DFT results

Q: What does PBE give for SiGeO4 (C222_1, orthorhombic) (remark: doubtful)?
A: The mean distance to the nearest neighbour is 1.655 Å and the mean distance from Ge to its 4 nearest neighbours is 1.754 Å.

Q: What does PBE give for a (100) slab of HfTiN (Pmn2_1, orthorhombic) (7.9 Å thin film)?
A: The work function is 3.26 eV.

Task: estimate the MS2 result for SnHf2TiO8 (P3m1, trigonal) (remark: doubtful: it includes the strain energy of another functional's geometry).
Answer: energy of mixing from SnHf3O8 and SnTi3O8 in the P3m1 structure -1.814 meV/atom

Task: estimate the r2SCAN+rVV10 result for an Al dopant on a Pt site (AlPt) in vacancy-ordered double perovskite Cs2PtI6 (1-in-4 replacement) (remark: doubtful).
Answer: net spin moment of the cell 0.498 μB and largest spin moment on one atom 0.032 μB

Q: What does LDA give for Sr2TiMnO6 (Fm-3m) (remark: not the ground state)?
A: The largest spin moment on one atom is 2.495 μB.

Q: What does r2SCAN+rVV10 give for a Mg dopant on a Li site (MgLi) in NiCu2Li (P4/mmm, tetragonal) (1-in-8 replacement)?
A: The density of states within about 0.4 eV of the Fermi level is 0.437 states/eV per atom.

Task: estimate the r2SCAN+D3(BJ) result for a sheet of WMoS2Te2 (Cm) (1 layer) (remark: doubtful).
Answer: ionization energy 5.95 eV

Q: What does PBEsol give for a neutral Si-on-Fe antisite in ε-FeSi (P213) (32-atom cell)?
A: The calculated gap between filled and empty levels is 0.000 eV.

Q: What does r2SCAN+D3(BJ) give for a neutral Se vacancy (VSe) (next to 3 Sn) in NbSnSe4 (P-3m1, trigonal) (simulation box of 24 atoms)?
A: The density of states within about 0.4 eV of the Fermi level is 0.368 states/eV per atom.

Q: What does PBE give for a (110) slab of HfZrNbN3 (I4mm, tetragonal) (4.5 Å thin film) (remark: doubtful: it includes the strain energy of another functional's geometry)?
A: The surface energy is 1.29 J/m2.

Task: estimate the WC result for a sheet of WTiTe2Se2.
Answer: density of states within about 0.4 eV of the Fermi level 0.602 states/eV per atom and energy of mixing from WTiTe4 and WTiSe4 as such sheets -11.75 meV/atom

Task: estimate the PBE result for a (001) slab of face-centered cubic Zr (11.3 Å thin film).
Answer: work function 3.83 eV
In experiments on Zr (P63/mmc), the work function is 4.2 eV.

Task: estimate the PBEsol result for ZnCdIn4O8 (F-43m) (remark: doubtful).
Answer: mean electronic relative permittivity 4.928 and long-wavelength refractive index (mean over directions) 2.220

Q: What does HSE06 give for a Mg dopant on a Li site (MgLi) in RbLi2H3 (P-3m1, trigonal) (1-in-8 replacement)?
A: The calculated widest gap near the Fermi level is 3.333 eV and the calculated gap between filled and empty levels is 0.000 eV.

Task: estimate the PBEsol result for the (101) surface of Co2B (I4/mcm) (7.9 Å film).
Answer: work function 4.83 eV

Q: What does PBEsol give for a film with its surfaces parallel to the (11-20) planes of Na2HCl (parent-cubic {110} orientation, thickness of about 7 Å, with replacement of the outermost chlorine by iodine)?
A: The calculated band gap is 3.29 eV.

Task: estimate the PBE result for an Au dopant on a Pt site (AuPt) in Ir7Pt (P-1, triclinic) (1-in-4 replacement).
Answer: substitution energy 1.06 eV

Q: What does PBE+D4 give for a (001) slab of CdAs (Pbca, orthorhombic) (12.2 Å thin film) (remark: doubtful: it includes the strain energy of another functional's geometry)?
A: The surface energy is 0.58 J/m2.

Q: What does PBE give for the (10-10) surface of Pd5Ni (P-3m1) (9.6 Å film)?
A: The density of states within about 0.2 eV of the Fermi level is 1.769 states/eV per atom, the spin polarisation near the Fermi level is -46.98 % and the largest spin moment on one atom is 0.962 μB.

Task: estimate the PBEsol result for Te substituting for Se in ThOSe (P4/nmm) (1 in 8).
Answer: substitution energy 1.19 eV

Task: estimate the CHGNet 0.3.0 (machine-learned potential) result for a (010) slab of MgV2O6 (C2/m, monoclinic) (3.5 Å thin film).
Answer: surface energy 0.24 J/m2

Task: estimate the LDA result for a film with its surfaces parallel to the (100) planes of ReCoB (with a thickness of about 8 Å).
Answer: density of states within about 0.2 eV of the Fermi level 0.841 states/eV per atom

Task: estimate the PET-MAD-S 1.6+D3(BJ) (machine-learned potential) result for a freestanding sheet of Mo3S4Se2 (Cm, monoclinic) (1 monolayer).
Answer: energy of formation -0.88 eV/atom

Q: What does optB88-vdW give for a (11-20) slab of InAlSb2 (P3m1, trigonal) (6.7 Å thin film)?
A: The surface energy is 0.50 J/m2.